{"compound": "W4S7Se", "space_group": "#156", "system": "at 0.5 GPa", "method": "GFN1-xTB (tight binding)", "directional harmonic mean hole mass ⟨1/mh*⟩⁻¹ [mₑ]": 0.732}